DFT results

Compound	Symmetry	Method	Formation energy [eV per atom]
2H-NbSe<sub>2</sub>	P6<sub>3</sub>/mmc	r2SCAN+rVV10	-1.01
Zr<sub>5</sub>TiMo<sub>12</sub>O<sub>47</sub>Se	P1	r2SCAN+rVV10	-2.47